* AsOPuSe2 in #49: r2SCAN minimum plutonium–oxygen bond distance d_min 2.34 Å, minimum arsenic–selenium bond distance d_min 2.38 Å
* Sc3WO7 in C2221: r2SCAN+U minimum tungsten–oxygen bond distance d_min 1.90 Å, minimum scandium–oxygen bond distance d_min 2.07 Å
* Sr2Co12P7 in P-6: r2SCAN minimum cobalt–phosphorus bond distance d_min 2.12 Å, minimum strontium–phosphorus bond distance d_min 2.88 Å
* Ni4O9Pt2 in #165: r2SCAN+U minimum nickel–oxygen bond distance d_min 1.98 Å, minimum platinum–oxygen bond distance d_min 1.99 Å